Compound  Case  Functional  Remark  Result
polar orthorhombic (Pca21) ZrO2 with Sr on 3.12% of the cation sites, compensating vacancies on 1.56% of the O sites and uncompensated vacancies on 3.12% of the O sites  stress-free, one quasi-random Zr31SrO61 cell, uniform polarization reversal through the tetragonal structure  HSE06 on r2SCAN+rVV10 geometries  not checked against measurements  barrier height for polarization switching 37.1 meV per formula unit
cation-codoped polar orthorhombic ZrO₂ containing La (6.25% of cation sites) and Nb (6.25% of cation sites)  (001) film, +2% biaxial strain, Zr₂₈La₂Nb₂O₆₄ SQS cell, homogeneous polarization switching with polar and spacer layers interchanged  r2SCAN+rVV10  not checked against measurements; the path passes a structure below both polar states  barrier height for polarization switching 11.1 meV per formula unit
polar orthorhombic HfO₂ (space group 29) with cation-site Y at 12.5% and compensating O vacancies on 3.12% of the O sublattice  (001) film, -2% biaxial strain, Hf₂₈Y₄O₆₂ SQS cell, homogeneous polarization switching via the tetragonal phase  GGA-PBEsol  not checked against measurements  barrier height for polarization switching 37.7 meV per formula unit; relative energy of the reversed state (initial state = 0, dopants not redistributed) 34.5 meV per formula unit; switched charge density along c divided by two (P_s) 41.2 μC cm⁻²
Hf₀.₅Zr₀.₅O₂:Ce (Pca2₁, Ce on 12.5% of cation sites)  (111) epitaxial film, biaxial strain of -2%, alloy modelled by one Hf₁₄Zr₁₄Ce₄O₆₄ SQS, spatially uniform switching by oxygen transit through the metal planes, via Pbcm  r2SCAN+rVV10  not checked against measurements  barrier height for polarization switching 133.6 meV per formula unit; relative energy of the reversed state (initial state = 0, dopants not redistributed) 8.1 meV per formula unit; switched charge density along c divided by two (P_s) 69.3 μC cm⁻²; out-of-plane spontaneous polarization 41.3 μC cm⁻²
(Li, In)-codoped w-ZnO with Li on 25% and In on 25% of cation sites  zero stress, single Zn₂₄Li₁₂In₁₂O₄₈ SQS, homogeneous polarization switching via the nonpolar h-BN-like phase  r2SCAN+rVV10  not checked against measurements  barrier height for polarization switching 38.6 meV per formula unit; relative energy of the reversed state (initial state = 0, dopants not redistributed) 2.4 meV per formula unit; switched charge density along c divided by two (P_s) 68.6 μC cm⁻²
Hf₀.₂₅Zr₀.₇₅O₂:Ti (Pca2₁, Ti on 6.25% of cation sites)  stress-free, one Zr₂₃Hf₇Ti₂O₆₄ SQS, homogeneous ferroelectric reversal along the tetragonal-mediated path  HSE06 on r2SCAN+rVV10 geometries  not checked against measurements  barrier height for polarization switching 41.8 meV per formula unit
wurtzite-structure ZnO with 8.33% of its cation sites occupied by Be  (0001) film, in-plane biaxial strain +2%, a single quasi-random Zn₄₄Be₄O₄₈ configuration, best (lowest) unconstrained path found for reversing P in 48 f.u.  r²SCAN  not checked against measurements  barrier height for polarization switching 50.2 meV per formula unit
cation-codoped polar orthorhombic HfO₂ containing Si (6.25% of cation sites) and Ti (6.25% of cation sites)  stress-free, one Hf₂₈Si₂Ti₂O₆₄ SQS, homogeneous ferroelectric reversal along the tetragonal-mediated path  r²SCAN  not checked against measurements; the polar phase is strongly distorted; the tetragonal structure is distorted  barrier height for polarization switching 23.2 meV per formula unit; relative energy of the reversed state (initial state = 0, dopants not redistributed) 21.9 meV per formula unit; switched charge density along c divided by two (P_s) 26.5 μC cm⁻²